C11b Ti2Pd
functional: rev-vdW-DF2
density of states within about 0.2 eV of the Fermi level: 0.638 states/eV per atom
mean Fermi velocity: 4.069 10⁵ m/s

Sc3AgAl2 (space group P4/mmm), using the Sc3CuAl2 cell parameters
functional: DFT (r2SCAN)
density of states within about 0.2 eV of the Fermi level: 0.583 states/eV per atom

RuNi2Cu (space group P-6m2), ε_biax = +1% in the (11-20) plane
functional: HSE03
density of states within about 0.2 eV of the Fermi level: 0.690 states/eV per atom
mean Fermi velocity: 4.840 10⁵ m/s
energy relative to the unstrained cell: 2.549 meV/atom
mean in-plane stress, positive in tension: 3.420 GPa

Nb2VN3 (space group Amm2)
functional: hybrid DFT (HSE06)
density of states within about 0.2 eV of the Fermi level: 0.062 states/eV per atom

RuPb2 (space group I4/mcm), at 4.5 GPa
functional: OFR2
density of states within about 0.2 eV of the Fermi level: 0.811 states/eV per atom

W5Ru3 (space group Pm), on the lattice of W5Mo3
functional: DFT (LDA)
density of states within about 0.2 eV of the Fermi level: 0.906 states/eV per atom

PbGeSi3 (space group R3m), on the lattice of SnGeSi3
functional: AM05
density of states within about 0.2 eV of the Fermi level: 0.126 states/eV per atom

L12 HfPt3 (space group Pm-3m)
functional: optB88-vdW
density of states within about 0.2 eV of the Fermi level: 0.082 states/eV per atom

ordered Zr0.5Ti0.5N (space group P-6m2)
functional: hybrid DFT (HSE06)
density of states within about 0.2 eV of the Fermi level: 0.231 states/eV per atom
mean Fermi velocity: 5.882 10⁵ m/s

NbCo4Al (space group F-43m), +0.75% uniaxial strain along [001]
functional: DFT (LDA)
density of states within about 0.2 eV of the Fermi level: 1.172 states/eV per atom
energy relative to the unstrained cell: 0.440 meV/atom
uniaxial stress, positive in tension: 1.662 GPa

Sr2PdAl (space group R3m)
functional: WC
density of states within about 0.2 eV of the Fermi level: 0.809 states/eV per atom
mean Fermi velocity: 4.134 10⁵ m/s

TaRu2Si (space group P4/mmm), on the lattice of WRu2Si
functional: DFT (r2SCAN)
density of states within about 0.2 eV of the Fermi level: 0.674 states/eV per atom
mean Fermi velocity: 5.033 10⁵ m/s
Drude plasma energy (mean over directions): 6.579 eV
Drude plasma energy (in the basal plane): 7.459 eV
Drude plasma energy (along c): 4.310 eV
resistivity times mean free path, ρλ (mean over directions): 7.252 10⁻¹⁶ Ω m²

TiCu2Pt (space group P4mm)
functional: MS2
density of states within about 0.2 eV of the Fermi level: 0.758 states/eV per atom
mean Fermi velocity: 3.225 10⁵ m/s

TaMo5 (space group P2/m), -2% uniaxial strain along [100]
functional: DFT (r2SCAN)
density of states within about 0.2 eV of the Fermi level: 0.473 states/eV per atom
energy relative to the unstrained cell: 5.847 meV/atom
uniaxial stress, positive in tension: -5.939 GPa

TaNb3CN3 (space group P4mm)
functional: hybrid DFT (HSE06)
density of states within about 0.2 eV of the Fermi level: 0.324 states/eV per atom

ScZr2Al (space group P4/mmm)
functional: HSE12s
density of states within about 0.2 eV of the Fermi level: 0.808 states/eV per atom
mean Fermi velocity: 3.188 10⁵ m/s

Ta2Fe2Ir3Rh (space group Fmmm)
functional: AM05
density of states within about 0.2 eV of the Fermi level: 0.878 states/eV per atom
spin polarisation near the Fermi level: -17.27 %
largest spin moment on one atom: 1.811 μB

infinite-layer CaCuO2, -2% strain applied along the [100] axis
functional: DFT (r2SCAN)
density of states within about 0.2 eV of the Fermi level: 0.170 states/eV per atom
mean Fermi velocity: 6.877 10⁵ m/s
energy relative to the unstrained cell: 3.903 meV/atom
uniaxial stress, positive in tension: -5.493 GPa

ordered Sn0.2Ge0.8 (space group R3m)
functional: MS2
density of states within about 0.2 eV of the Fermi level: 0.036 states/eV per atom

MoPt (space group Pmma)
functional: r2SCAN+SOC
density of states within about 0.2 eV of the Fermi level: 0.672 states/eV per atom
mean Fermi velocity: 3.779 10⁵ m/s

Mo6AlSi (space group Pm-3)
functional: DFT (r2SCAN)
density of states within about 0.2 eV of the Fermi level: 0.480 states/eV per atom

Sr2Au3Ge (space group R-3m), ε_biax = +1.5% in the (0001) plane
functional: DFT (r2SCAN)
density of states within about 0.2 eV of the Fermi level: 0.381 states/eV per atom
mean in-plane stress, positive in tension: 1.663 GPa

YAu3B2 (space group P6/mmm)
functional: hybrid DFT (HSE06)
density of states within about 0.2 eV of the Fermi level: 0.458 states/eV per atom

Zr4ZnGa (space group I422)
functional: hybrid DFT (HSE06)
density of states within about 0.2 eV of the Fermi level: 0.601 states/eV per atom